Relaxed structures from a DFT study of C at the coincidence interface of Mo(110) with two sheets of graphene

They can include metastable forms and reference structures, such as a clean host or a free molecule. Learned potentials proposed many of the starting structures, and made any amorphous part.

A slab (C89Mo96), relaxed in r2SCAN+rVV10 with the first 60 atoms held:
185
Lattice="1.8149 10.2666 0 -9.9819 5.1333 0 0 0 30.06" pbc="T T F"
C -5.473 10.73 9.573
C -4.086 11.024 9.614
C -4.894 8.398 9.722
C -5.863 9.403 9.737
C -6.438 11.729 9.739
C -3.52 8.694 9.757
C -3.122 10.023 9.778
C -3.699 12.345 9.825
C -6.036 13.057 9.795
C -4.665 13.352 9.801
C -5.284 7.086 10
C -2.564 7.698 10.038
C -6.088 4.4 10.061
C -4.325 6.07 10.112
C -2.96 6.374 10.145
C -7.204 9.109 10.107
C -1.772 10.313 10.148
C -7.791 11.437 10.077
C -6.99 14.052 10.092
C -4.173 2.376 10.19
C -4.732 4.732 10.185
C -8.411 5.111 10.191
C -7.046 5.419 10.156
C -6.639 6.76 10.165
C 1.209 7.289 10.248
C -1.184 7.99 10.241
C -8.188 10.099 10.226
C -3.769 3.719 10.337
C -2.386 4.034 10.342
C 0.403 4.657 10.347
C -1.989 5.363 10.343
C -0.193 6.996 10.321
C -8.987 7.451 10.337
C -7.604 7.77 10.289
C -0.783 9.33 10.274
C -1.373 11.651 10.318
C -8.371 13.76 10.276
C -1.795 1.696 10.385
C 0.005 3.324 10.447
C -0.593 5.658 10.414
C -9.383 6.122 10.379
C 0.618 9.624 10.358
C -0.797 0.695 10.466
C -1.396 3.029 10.454
Mo -7.962 4.524 12.526
Mo -5.227 4.489 12.514
Mo -3.43 7.044 12.519
Mo -6.158 7.075 12.505
Mo -7.042 9.609 12.515
Mo -7.939 12.18 12.54
Mo -2.529 12.222 12.537
Mo -1.604 1.899 12.626
Mo -2.489 4.467 12.597
Mo 0.206 4.518 12.61
Mo -8.897 7.095 12.6
Mo -0.707 7.073 12.592
Mo -4.327 9.641 12.594
Mo -1.64 9.649 12.56
Mo 1.114 9.608 12.603
Mo -5.235 12.199 12.588
C -4.418 9.795 6.491
C -3.043 10.104 6.547
C -5.399 10.803 6.481
C -4.996 12.133 6.539
C -4.821 8.467 6.584
C -2.066 9.097 6.623
C -6.774 10.495 6.559
C -2.642 11.432 6.644
C -7.751 11.501 6.62
C -3.623 12.438 6.637
C -7.349 12.832 6.637
C -5.975 13.138 6.626
C 0.861 6.062 6.739
C -0.118 7.068 6.74
C -3.842 7.463 6.68
C -2.469 7.768 6.673
C -6.193 8.163 6.686
C 0.283 8.397 6.727
C -7.173 9.169 6.682
C -0.695 9.404 6.721
C -8.325 13.836 6.742
C -5.039 3.495 6.786
C -7.39 4.196 6.761
C -6.017 4.502 6.806
C -5.615 5.831 6.832
C -4.243 6.139 6.813
C -6.593 6.839 6.819
C -1.492 6.764 6.777
C -8.54 8.865 6.849
C -0.296 10.73 6.831
C -1.276 11.735 6.819
C -0.738 0.767 6.929
C -2.691 2.795 6.94
C -3.67 3.802 6.904
C 0.461 4.737 6.86
C -3.266 5.132 6.902
C -8.366 5.2 6.863
C -1.892 5.438 6.897
C -7.964 6.53 6.903
C -8.942 7.537 6.949
C -7.925 15.162 6.855
C -0.335 2.096 6.999
C -1.316 3.103 7.006
C -0.912 4.433 6.957
Mo -6.165 3.215 14.707
Mo -3.446 3.209 14.739
Mo -7.054 5.778 14.7
Mo -4.333 5.79 14.697
Mo -2.512 8.338 14.734
Mo 0.205 8.345 14.74
Mo -7.938 8.356 14.73
Mo -5.225 8.353 14.7
Mo -8.849 10.923 14.737
Mo -6.143 10.928 14.714
Mo -3.435 10.904 14.724
Mo -7.061 13.486 14.737
Mo -0.7 3.215 14.783
Mo -9.772 5.78 14.768
Mo -1.609 5.782 14.758
Mo -0.72 10.904 14.75
Mo -5.249 4.501 16.947
Mo -6.152 7.072 16.945
Mo -3.43 7.07 16.948
Mo -1.611 1.928 16.977
Mo -7.961 4.497 16.96
Mo -2.526 4.505 16.958
Mo 0.218 4.494 16.973
Mo -8.863 7.061 16.973
Mo -0.69 7.061 16.968
Mo -7.052 9.63 16.962
Mo -4.334 9.633 16.95
Mo -1.612 9.627 16.961
Mo 1.111 9.634 16.979
Mo -7.956 12.2 16.961
Mo -5.239 12.195 16.952
Mo -2.521 12.195 16.96
Mo -4.359 5.803 19.148
Mo -6.149 3.214 19.183
Mo -3.434 3.204 19.171
Mo -0.7 3.213 19.201
Mo -9.779 5.784 19.213
Mo -7.062 5.781 19.189
Mo -1.6 5.791 19.17
Mo -7.962 8.346 19.209
Mo -5.24 8.349 19.183
Mo 0.213 8.346 19.199
Mo -2.511 8.355 19.183
Mo -8.864 10.903 19.209
Mo -6.144 10.911 19.189
Mo -3.422 10.913 19.187
Mo -0.693 10.915 19.212
Mo -7.053 13.47 19.189
Mo -2.625 4.574 21.265
Mo -7.954 4.481 21.417
Mo -5.268 4.498 21.409
Mo -6.132 7.056 21.41
Mo -3.428 7.095 21.406
Mo -0.699 7.053 21.435
Mo -7.034 9.622 21.425
Mo -4.313 9.637 21.417
Mo -1.589 9.647 21.442
Mo 1.123 9.605 21.432
Mo -7.962 12.164 21.435
Mo -5.233 12.192 21.42
Mo -2.503 12.198 21.431
Mo -1.587 1.95 21.502
Mo 0.192 4.468 21.501
Mo -8.848 7.046 21.453
C -1.487 3.77 22.767
Mo -3.399 3.188 23.518
Mo -4.333 5.795 23.538
Mo -1.583 5.768 23.518
Mo -6.149 3.213 23.56
Mo -9.748 5.678 23.568
Mo -7.019 5.753 23.589
Mo -7.854 8.335 23.567
Mo -5.172 8.347 23.573
Mo 0.205 8.311 23.554
Mo -2.52 8.378 23.566
Mo -8.839 10.881 23.623
Mo -6.133 10.91 23.555
Mo -3.397 10.941 23.561
Mo -0.677 10.878 23.625
Mo -7.045 13.411 23.572
Mo -0.325 2.941 24.092

A slab (C88Mo96), relaxed in r2SCAN+rVV10 with the first 60 atoms held:
184
Lattice="1.8149 10.2666 0 -9.9819 5.1333 0 0 0 30.06" pbc="T T F"
C -5.473 10.73 9.573
C -4.086 11.024 9.614
C -4.894 8.398 9.722
C -5.863 9.403 9.737
C -6.438 11.729 9.739
C -3.52 8.694 9.757
C -3.122 10.023 9.778
C -3.699 12.345 9.825
C -6.036 13.057 9.795
C -4.665 13.352 9.801
C -5.284 7.086 10
C -2.564 7.698 10.038
C -6.088 4.4 10.061
C -4.325 6.07 10.112
C -2.96 6.374 10.145
C -7.204 9.109 10.107
C -1.772 10.313 10.148
C -7.791 11.437 10.077
C -6.99 14.052 10.092
C -4.173 2.376 10.19
C -4.732 4.732 10.185
C -8.411 5.111 10.191
C -7.046 5.419 10.156
C -6.639 6.76 10.165
C 1.209 7.289 10.248
C -1.184 7.99 10.241
C -8.188 10.099 10.226
C -3.769 3.719 10.337
C -2.386 4.034 10.342
C 0.403 4.657 10.347
C -1.989 5.363 10.343
C -0.193 6.996 10.321
C -8.987 7.451 10.337
C -7.604 7.77 10.289
C -0.783 9.33 10.274
C -1.373 11.651 10.318
C -8.371 13.76 10.276
C -1.795 1.696 10.385
C 0.005 3.324 10.447
C -0.593 5.658 10.414
C -9.383 6.122 10.379
C 0.618 9.624 10.358
C -0.797 0.695 10.466
C -1.396 3.029 10.454
Mo -7.962 4.524 12.526
Mo -5.227 4.489 12.514
Mo -3.43 7.044 12.519
Mo -6.158 7.075 12.505
Mo -7.042 9.609 12.515
Mo -7.939 12.18 12.54
Mo -2.529 12.222 12.537
Mo -1.604 1.899 12.626
Mo -2.489 4.467 12.597
Mo 0.206 4.518 12.61
Mo -8.897 7.095 12.6
Mo -0.707 7.073 12.592
Mo -4.327 9.641 12.594
Mo -1.64 9.649 12.56
Mo 1.114 9.608 12.603
Mo -5.235 12.199 12.588
C -4.462 9.824 6.495
C -5.443 10.832 6.49
C -4.865 8.495 6.581
C -2.11 9.126 6.625
C -3.087 10.132 6.556
C -6.817 10.523 6.562
C -7.795 11.53 6.624
C -5.04 12.162 6.558
C -6.018 13.166 6.649
C 0.816 6.09 6.732
C -0.162 7.097 6.732
C -3.886 7.491 6.672
C -2.513 7.796 6.663
C -6.237 8.191 6.686
C 0.239 8.426 6.734
C -7.217 9.197 6.682
C -0.739 9.432 6.733
C -2.687 11.46 6.661
C -3.667 12.466 6.657
C -7.392 12.86 6.654
C -5.083 3.523 6.804
C -7.433 4.223 6.787
C -6.061 4.53 6.824
C -5.659 5.86 6.839
C -4.287 6.167 6.809
C -1.536 6.792 6.762
C -6.636 6.867 6.826
C -8.585 8.893 6.847
C -1.321 11.763 6.838
C -8.369 13.864 6.76
C -3.713 3.83 6.912
C -0.956 4.461 6.948
C 0.416 4.765 6.851
C -8.41 5.228 6.888
C -3.31 5.161 6.897
C -1.936 5.466 6.884
C -8.007 6.559 6.919
C -0.34 10.758 6.852
C -7.969 15.19 6.881
C -0.782 0.795 6.951
C -0.379 2.125 7.012
C -2.735 2.823 6.952
C -1.36 3.131 7.011
C -8.986 7.566 6.957
Mo -6.164 3.215 14.708
Mo -3.448 3.212 14.74
Mo -7.05 5.778 14.701
Mo -4.333 5.789 14.698
Mo -2.513 8.336 14.733
Mo 0.204 8.345 14.741
Mo -7.935 8.355 14.732
Mo -5.224 8.352 14.702
Mo -8.848 10.924 14.735
Mo -6.143 10.929 14.714
Mo -3.435 10.903 14.724
Mo -0.724 10.904 14.748
Mo -7.06 13.488 14.734
Mo -0.7 3.216 14.78
Mo -9.772 5.78 14.768
Mo -1.611 5.783 14.761
Mo -1.617 1.932 16.973
Mo -7.956 4.495 16.957
Mo -5.246 4.502 16.956
Mo -2.527 4.504 16.963
Mo 0.213 4.498 16.97
Mo -8.859 7.062 16.963
Mo -6.142 7.063 16.954
Mo -3.431 7.069 16.956
Mo -0.699 7.061 16.969
Mo -7.048 9.631 16.96
Mo -4.335 9.632 16.953
Mo -1.615 9.629 16.967
Mo 1.108 9.634 16.971
Mo -7.958 12.201 16.964
Mo -5.239 12.198 16.955
Mo -2.525 12.2 16.964
Mo -6.149 3.218 19.192
Mo -3.43 3.216 19.194
Mo -0.702 3.215 19.19
Mo -9.776 5.782 19.191
Mo -7.054 5.783 19.192
Mo -4.333 5.782 19.192
Mo -1.611 5.782 19.191
Mo -7.958 8.348 19.193
Mo -5.239 8.347 19.191
Mo -2.52 8.349 19.189
Mo 0.204 8.348 19.197
Mo -8.867 10.914 19.197
Mo -6.145 10.915 19.19
Mo -3.429 10.916 19.191
Mo -0.707 10.916 19.198
Mo -7.053 13.481 19.19
Mo -1.611 1.932 21.427
Mo -7.962 4.501 21.426
Mo -5.241 4.499 21.426
Mo -2.518 4.498 21.427
Mo 0.204 4.499 21.426
Mo -8.87 7.067 21.427
Mo -6.146 7.065 21.425
Mo -3.426 7.064 21.426
Mo -0.704 7.066 21.428
Mo -7.054 9.63 21.426
Mo -4.332 9.632 21.424
Mo -1.612 9.633 21.427
Mo 1.113 9.631 21.428
Mo -7.962 12.198 21.427
Mo -5.241 12.2 21.425
Mo -2.52 12.201 21.426
Mo -6.149 3.217 23.556
Mo -3.425 3.217 23.555
Mo -0.703 3.215 23.556
Mo -9.778 5.781 23.555
Mo -7.056 5.781 23.556
Mo -4.332 5.784 23.555
Mo -1.611 5.781 23.555
Mo -7.961 8.347 23.554
Mo -5.239 8.349 23.556
Mo 0.203 8.348 23.555
Mo -2.52 8.351 23.555
Mo -8.87 10.914 23.554
Mo -6.146 10.915 23.554
Mo -3.427 10.918 23.555
Mo -0.705 10.917 23.554
Mo -7.054 13.481 23.556

A slab (C89Mo96), relaxed in r2SCAN+rVV10 with the first 60 atoms held:
185
Lattice="1.8149 10.2666 0 -9.9819 5.1333 0 0 0 30.06" pbc="T T F"
C -5.473 10.73 9.573
C -4.086 11.024 9.614
C -4.894 8.398 9.722
C -5.863 9.403 9.737
C -6.438 11.729 9.739
C -3.52 8.694 9.757
C -3.122 10.023 9.778
C -3.699 12.345 9.825
C -6.036 13.057 9.795
C -4.665 13.352 9.801
C -5.284 7.086 10
C -2.564 7.698 10.038
C -6.088 4.4 10.061
C -4.325 6.07 10.112
C -2.96 6.374 10.145
C -7.204 9.109 10.107
C -1.772 10.313 10.148
C -7.791 11.437 10.077
C -6.99 14.052 10.092
C -4.173 2.376 10.19
C -4.732 4.732 10.185
C -8.411 5.111 10.191
C -7.046 5.419 10.156
C -6.639 6.76 10.165
C 1.209 7.289 10.248
C -1.184 7.99 10.241
C -8.188 10.099 10.226
C -3.769 3.719 10.337
C -2.386 4.034 10.342
C 0.403 4.657 10.347
C -1.989 5.363 10.343
C -0.193 6.996 10.321
C -8.987 7.451 10.337
C -7.604 7.77 10.289
C -0.783 9.33 10.274
C -1.373 11.651 10.318
C -8.371 13.76 10.276
C -1.795 1.696 10.385
C 0.005 3.324 10.447
C -0.593 5.658 10.414
C -9.383 6.122 10.379
C 0.618 9.624 10.358
C -0.797 0.695 10.466
C -1.396 3.029 10.454
Mo -7.962 4.524 12.526
Mo -5.227 4.489 12.514
Mo -3.43 7.044 12.519
Mo -6.158 7.075 12.505
Mo -7.042 9.609 12.515
Mo -7.939 12.18 12.54
Mo -2.529 12.222 12.537
Mo -1.604 1.899 12.626
Mo -2.489 4.467 12.597
Mo 0.206 4.518 12.61
Mo -8.897 7.095 12.6
Mo -0.707 7.073 12.592
Mo -4.327 9.641 12.594
Mo -1.64 9.649 12.56
Mo 1.114 9.608 12.603
Mo -5.235 12.199 12.588
C -5.179 11.421 4.815
C -5.423 10.644 6.076
C -4.942 12.115 6.129
C -4.388 9.672 6.382
C -3.028 10.002 6.444
C -6.794 10.384 6.475
C -2.617 11.348 6.547
C -7.746 11.395 6.529
C -3.571 12.359 6.534
C -7.333 12.744 6.51
C -5.974 13.07 6.483
C -4.799 8.372 6.626
C -2.053 9 6.612
C -2.452 7.672 6.736
C 0.297 8.302 6.713
C -0.679 9.309 6.709
C -8.308 13.742 6.702
C -5.019 3.394 6.824
C -7.38 4.098 6.759
C -6.002 4.408 6.845
C 0.876 5.963 6.762
C -0.104 6.97 6.764
C -3.824 7.367 6.783
C -6.178 8.066 6.758
C -7.162 9.079 6.751
C -0.279 10.637 6.832
C -1.261 11.642 6.818
C -8.354 5.104 6.922
C -5.601 5.73 6.931
C -4.226 6.044 6.94
C -6.576 6.75 6.923
C -1.474 6.668 6.857
C -7.911 15.065 6.875
C -0.725 0.671 6.972
C -2.677 2.696 7.016
C -3.654 3.703 7.009
C 0.478 4.644 6.959
C -3.251 5.037 7.033
C -1.876 5.344 7.017
C -7.949 6.434 7.011
C -8.524 8.773 6.972
C -0.32 1.998 7.094
C -1.3 3.005 7.114
C -0.896 4.338 7.078
C -8.925 7.442 7.072
Mo -6.164 3.215 14.708
Mo -3.447 3.212 14.74
Mo -7.05 5.778 14.701
Mo -4.333 5.789 14.698
Mo -2.513 8.336 14.733
Mo 0.204 8.344 14.741
Mo -7.935 8.355 14.732
Mo -5.223 8.352 14.702
Mo -8.848 10.924 14.735
Mo -6.142 10.928 14.715
Mo -3.435 10.903 14.725
Mo -0.723 10.903 14.747
Mo -7.059 13.487 14.735
Mo -0.7 3.216 14.78
Mo -9.772 5.779 14.768
Mo -1.61 5.783 14.761
Mo -1.616 1.932 16.973
Mo -7.956 4.495 16.957
Mo -5.245 4.502 16.955
Mo -2.526 4.503 16.963
Mo 0.214 4.498 16.97
Mo -8.859 7.061 16.963
Mo -6.141 7.063 16.954
Mo -3.431 7.068 16.956
Mo -0.698 7.061 16.969
Mo -7.048 9.631 16.96
Mo -4.335 9.632 16.953
Mo -1.614 9.628 16.967
Mo 1.109 9.633 16.971
Mo -7.957 12.2 16.964
Mo -5.238 12.198 16.955
Mo -2.525 12.2 16.964
Mo -6.149 3.218 19.192
Mo -3.429 3.216 19.193
Mo -0.702 3.215 19.19
Mo -9.775 5.781 19.191
Mo -7.053 5.782 19.192
Mo -4.333 5.782 19.191
Mo -1.611 5.781 19.19
Mo -7.957 8.348 19.193
Mo -5.238 8.346 19.191
Mo -2.519 8.349 19.189
Mo 0.205 8.348 19.197
Mo -8.866 10.914 19.197
Mo -6.144 10.914 19.19
Mo -3.428 10.916 19.191
Mo -0.706 10.915 19.198
Mo -7.052 13.481 19.19
Mo -1.61 1.931 21.426
Mo -7.961 4.5 21.426
Mo -5.24 4.498 21.426
Mo -2.517 4.497 21.427
Mo 0.205 4.499 21.426
Mo -8.869 7.066 21.427
Mo -6.146 7.065 21.425
Mo -3.425 7.063 21.426
Mo -0.703 7.066 21.428
Mo -7.053 9.629 21.426
Mo -4.331 9.631 21.425
Mo -1.61 9.633 21.427
Mo 1.114 9.631 21.428
Mo -7.961 12.197 21.427
Mo -5.24 12.199 21.425
Mo -2.519 12.2 21.426
Mo -6.148 3.216 23.557
Mo -3.425 3.216 23.554
Mo -0.702 3.215 23.555
Mo -9.777 5.782 23.555
Mo -7.055 5.78 23.556
Mo -4.331 5.783 23.556
Mo -1.61 5.781 23.555
Mo -7.961 8.347 23.554
Mo -5.238 8.348 23.556
Mo -2.519 8.349 23.556
Mo 0.205 8.348 23.555
Mo -8.868 10.914 23.554
Mo -6.145 10.914 23.555
Mo -3.426 10.916 23.555
Mo -0.703 10.916 23.554
Mo -7.053 13.48 23.556

A slab (C89Mo96), relaxed in r2SCAN+rVV10 with the first 60 atoms held:
185
Lattice="1.8149 10.2666 0 -9.9819 5.1333 0 0 0 30.06" pbc="T T F"
C -5.473 10.73 9.573
C -4.086 11.024 9.614
C -4.894 8.398 9.722
C -5.863 9.403 9.737
C -6.438 11.729 9.739
C -3.52 8.694 9.757
C -3.122 10.023 9.778
C -3.699 12.345 9.825
C -6.036 13.057 9.795
C -4.665 13.352 9.801
C -5.284 7.086 10
C -2.564 7.698 10.038
C -6.088 4.4 10.061
C -4.325 6.07 10.112
C -2.96 6.374 10.145
C -7.204 9.109 10.107
C -1.772 10.313 10.148
C -7.791 11.437 10.077
C -6.99 14.052 10.092
C -4.173 2.376 10.19
C -4.732 4.732 10.185
C -8.411 5.111 10.191
C -7.046 5.419 10.156
C -6.639 6.76 10.165
C 1.209 7.289 10.248
C -1.184 7.99 10.241
C -8.188 10.099 10.226
C -3.769 3.719 10.337
C -2.386 4.034 10.342
C 0.403 4.657 10.347
C -1.989 5.363 10.343
C -0.193 6.996 10.321
C -8.987 7.451 10.337
C -7.604 7.77 10.289
C -0.783 9.33 10.274
C -1.373 11.651 10.318
C -8.371 13.76 10.276
C -1.795 1.696 10.385
C 0.005 3.324 10.447
C -0.593 5.658 10.414
C -9.383 6.122 10.379
C 0.618 9.624 10.358
C -0.797 0.695 10.466
C -1.396 3.029 10.454
Mo -7.962 4.524 12.526
Mo -5.227 4.489 12.514
Mo -3.43 7.044 12.519
Mo -6.158 7.075 12.505
Mo -7.042 9.609 12.515
Mo -7.939 12.18 12.54
Mo -2.529 12.222 12.537
Mo -1.604 1.899 12.626
Mo -2.489 4.467 12.597
Mo 0.206 4.518 12.61
Mo -8.897 7.095 12.6
Mo -0.707 7.073 12.592
Mo -4.327 9.641 12.594
Mo -1.64 9.649 12.56
Mo 1.114 9.608 12.603
Mo -5.235 12.199 12.588
C -3.809 10.036 4.811
C -4.642 9.857 6.037
C -3.078 10.219 6.099
C -5.576 10.911 6.36
C -4.979 8.53 6.46
C -2.167 9.168 6.485
C -2.761 11.545 6.532
C -5.144 12.219 6.469
C -3.991 7.554 6.587
C -2.598 7.861 6.573
C -6.924 10.587 6.575
C -3.751 12.526 6.567
C -6.331 8.249 6.711
C -7.321 9.255 6.711
C -0.825 9.49 6.721
C -7.895 11.593 6.703
C -7.487 12.92 6.72
C -6.114 13.224 6.673
C -5.18 3.576 6.826
C -7.529 4.279 6.845
C 0.719 6.149 6.83
C -4.382 6.237 6.838
C -1.632 6.856 6.793
C -0.259 7.157 6.804
C 0.149 8.483 6.798
C 1.521 8.793 6.839
C -1.42 11.828 6.842
C -6.154 4.586 6.88
C 0.32 4.826 6.948
C -5.752 5.919 6.906
C -6.729 6.928 6.91
C -8.676 8.953 6.929
C -0.429 10.822 6.853
C -0.882 0.857 7.01
C -2.836 2.885 7.027
C -3.814 3.894 6.977
C -1.055 4.526 7.049
C -3.41 5.228 6.961
C -8.503 5.286 6.971
C -2.033 5.534 6.957
C -8.1 6.619 7.014
C -8.063 15.25 6.953
C -0.475 2.188 7.101
C -1.46 3.194 7.108
C -9.081 7.625 7.053
Mo -6.164 3.215 14.708
Mo -3.447 3.212 14.74
Mo -7.05 5.778 14.701
Mo -4.333 5.789 14.698
Mo -2.513 8.337 14.733
Mo 0.204 8.344 14.741
Mo -7.935 8.355 14.732
Mo -5.224 8.352 14.702
Mo -8.848 10.924 14.735
Mo -6.142 10.928 14.715
Mo -3.435 10.903 14.725
Mo -0.723 10.903 14.747
Mo -7.059 13.487 14.734
Mo -0.7 3.216 14.78
Mo -9.772 5.779 14.768
Mo -1.61 5.783 14.761
Mo -1.616 1.932 16.972
Mo -7.956 4.494 16.957
Mo -5.245 4.502 16.955
Mo -2.526 4.503 16.963
Mo 0.213 4.498 16.969
Mo -8.859 7.061 16.963
Mo -6.141 7.063 16.954
Mo -3.431 7.068 16.955
Mo -0.698 7.061 16.969
Mo -7.048 9.631 16.96
Mo -4.335 9.632 16.953
Mo -1.615 9.628 16.967
Mo 1.109 9.633 16.971
Mo -7.958 12.2 16.964
Mo -5.238 12.197 16.955
Mo -2.525 12.2 16.964
Mo -6.149 3.218 19.192
Mo -3.429 3.216 19.193
Mo -0.702 3.215 19.19
Mo -9.775 5.781 19.191
Mo -7.053 5.782 19.192
Mo -4.333 5.782 19.191
Mo -1.611 5.781 19.19
Mo -7.957 8.348 19.193
Mo -5.238 8.346 19.191
Mo -2.52 8.349 19.189
Mo 0.205 8.348 19.196
Mo -8.866 10.914 19.196
Mo -6.144 10.914 19.19
Mo -3.428 10.916 19.191
Mo -0.706 10.915 19.197
Mo -7.053 13.481 19.19
Mo -1.61 1.931 21.426
Mo -7.962 4.5 21.426
Mo -5.241 4.498 21.425
Mo -2.518 4.497 21.426
Mo 0.205 4.499 21.425
Mo -8.869 7.066 21.426
Mo -6.146 7.064 21.425
Mo -3.425 7.063 21.425
Mo -0.703 7.066 21.427
Mo -7.053 9.629 21.425
Mo -4.332 9.631 21.424
Mo -1.611 9.632 21.427
Mo 1.113 9.63 21.428
Mo -7.961 12.197 21.427
Mo -5.241 12.199 21.425
Mo -2.519 12.2 21.426
Mo -6.148 3.216 23.556
Mo -3.425 3.216 23.554
Mo -0.703 3.215 23.555
Mo -9.777 5.782 23.554
Mo -7.056 5.78 23.555
Mo -4.331 5.783 23.555
Mo -1.61 5.781 23.554
Mo -7.961 8.347 23.553
Mo -5.239 8.348 23.556
Mo -2.519 8.349 23.555
Mo 0.205 8.348 23.554
Mo -8.869 10.913 23.553
Mo -6.146 10.914 23.555
Mo -3.426 10.915 23.555
Mo -0.703 10.916 23.554
Mo -7.053 13.48 23.556

A slab (C88Mo96), relaxed in r2SCAN+rVV10 with the first 60 atoms held:
184
Lattice="1.8149 10.2666 0 -9.9819 5.1333 0 0 0 30.06" pbc="T T F"
C -5.473 10.73 9.573
C -4.086 11.024 9.614
C -4.894 8.398 9.722
C -5.863 9.403 9.737
C -6.438 11.729 9.739
C -3.52 8.694 9.757
C -3.122 10.023 9.778
C -3.699 12.345 9.825
C -6.036 13.057 9.795
C -4.665 13.352 9.801
C -5.284 7.086 10
C -2.564 7.698 10.038
C -6.088 4.4 10.061
C -4.325 6.07 10.112
C -2.96 6.374 10.145
C -7.204 9.109 10.107
C -1.772 10.313 10.148
C -7.791 11.437 10.077
C -6.99 14.052 10.092
C -4.173 2.376 10.19
C -4.732 4.732 10.185
C -8.411 5.111 10.191
C -7.046 5.419 10.156
C -6.639 6.76 10.165
C 1.209 7.289 10.248
C -1.184 7.99 10.241
C -8.188 10.099 10.226
C -3.769 3.719 10.337
C -2.386 4.034 10.342
C 0.403 4.657 10.347
C -1.989 5.363 10.343
C -0.193 6.996 10.321
C -8.987 7.451 10.337
C -7.604 7.77 10.289
C -0.783 9.33 10.274
C -1.373 11.651 10.318
C -8.371 13.76 10.276
C -1.795 1.696 10.385
C 0.005 3.324 10.447
C -0.593 5.658 10.414
C -9.383 6.122 10.379
C 0.618 9.624 10.358
C -0.797 0.695 10.466
C -1.396 3.029 10.454
Mo -7.962 4.524 12.526
Mo -5.227 4.489 12.514
Mo -3.43 7.044 12.519
Mo -6.158 7.075 12.505
Mo -7.042 9.609 12.515
Mo -7.939 12.18 12.54
Mo -2.529 12.222 12.537
Mo -1.604 1.899 12.626
Mo -2.489 4.467 12.597
Mo 0.206 4.518 12.61
Mo -8.897 7.095 12.6
Mo -0.707 7.073 12.592
Mo -4.327 9.641 12.594
Mo -1.64 9.649 12.56
Mo 1.114 9.608 12.603
Mo -5.235 12.199 12.588
C -4.45 9.769 6.496
C -3.075 10.077 6.545
C -5.431 10.776 6.484
C -5.027 12.107 6.533
C -4.852 8.441 6.594
C -2.098 9.071 6.623
C -6.805 10.469 6.57
C -2.674 11.406 6.633
C -7.783 11.475 6.629
C -3.654 12.412 6.625
C -7.38 12.805 6.636
C -6.006 13.112 6.619
C -0.15 7.042 6.749
C -3.874 7.437 6.689
C -2.5 7.742 6.681
C -6.224 8.137 6.697
C 0.252 8.371 6.727
C -7.204 9.143 6.696
C -0.727 9.378 6.717
C -8.357 13.81 6.737
C -5.07 3.469 6.774
C -7.421 4.17 6.751
C -6.049 4.476 6.797
C -5.647 5.805 6.831
C 0.83 6.036 6.751
C -4.274 6.113 6.818
C -1.523 6.738 6.787
C -6.624 6.813 6.823
C -0.327 10.704 6.82
C -1.308 11.71 6.806
C -7.956 15.136 6.846
C -0.769 0.741 6.918
C -2.722 2.769 6.93
C -3.701 3.776 6.896
C 0.43 4.711 6.872
C -3.298 5.106 6.903
C -8.397 5.174 6.854
C -1.924 5.412 6.904
C -7.995 6.504 6.902
C -8.572 8.839 6.86
C -0.366 2.07 6.993
C -1.348 3.076 7.002
C -0.944 4.407 6.963
C -8.973 7.511 6.951
Mo -6.164 3.215 14.708
Mo -3.447 3.212 14.74
Mo -7.05 5.778 14.701
Mo -4.333 5.789 14.698
Mo -2.513 8.336 14.733
Mo 0.204 8.344 14.741
Mo -7.935 8.355 14.732
Mo -5.224 8.352 14.702
Mo -8.848 10.924 14.735
Mo -6.143 10.929 14.714
Mo -3.435 10.903 14.724
Mo -0.723 10.903 14.747
Mo -7.06 13.487 14.734
Mo -0.7 3.216 14.78
Mo -9.772 5.779 14.768
Mo -1.611 5.782 14.761
Mo -1.616 1.932 16.973
Mo -7.956 4.494 16.957
Mo -5.245 4.502 16.956
Mo -2.527 4.503 16.963
Mo 0.213 4.497 16.97
Mo -8.859 7.061 16.963
Mo -6.141 7.063 16.954
Mo -3.431 7.068 16.956
Mo -0.698 7.061 16.969
Mo -7.048 9.631 16.96
Mo -4.335 9.632 16.953
Mo -1.615 9.628 16.967
Mo 1.109 9.633 16.971
Mo -7.958 12.2 16.965
Mo -5.238 12.197 16.955
Mo -2.525 12.2 16.964
Mo -6.149 3.217 19.192
Mo -3.429 3.215 19.193
Mo -0.702 3.214 19.19
Mo -9.776 5.781 19.191
Mo -7.054 5.782 19.192
Mo -4.333 5.781 19.192
Mo -1.611 5.781 19.19
Mo -7.958 8.347 19.193
Mo -5.238 8.346 19.191
Mo -2.52 8.348 19.19
Mo 0.205 8.348 19.197
Mo -8.866 10.913 19.197
Mo -6.144 10.914 19.19
Mo -3.429 10.915 19.191
Mo -0.706 10.915 19.198
Mo -7.053 13.48 19.19
Mo -1.61 1.931 21.426
Mo -7.962 4.5 21.427
Mo -5.241 4.498 21.426
Mo -2.518 4.497 21.427
Mo 0.205 4.498 21.426
Mo -8.869 7.066 21.427
Mo -6.146 7.064 21.426
Mo -3.425 7.063 21.426
Mo -0.703 7.065 21.428
Mo -7.053 9.629 21.426
Mo -4.332 9.631 21.425
Mo -1.611 9.632 21.428
Mo 1.113 9.63 21.428
Mo -7.961 12.197 21.428
Mo -5.241 12.198 21.425
Mo -2.519 12.2 21.426
Mo -6.148 3.215 23.557
Mo -3.425 3.216 23.555
Mo -0.703 3.214 23.555
Mo -9.778 5.781 23.555
Mo -7.056 5.78 23.556
Mo -4.332 5.782 23.556
Mo -1.61 5.781 23.555
Mo -7.962 8.346 23.554
Mo -5.239 8.347 23.556
Mo -2.519 8.349 23.556
Mo 0.205 8.348 23.555
Mo -8.869 10.913 23.554
Mo -6.146 10.914 23.555
Mo -3.427 10.915 23.555
Mo -0.704 10.916 23.554
Mo -7.053 13.48 23.556
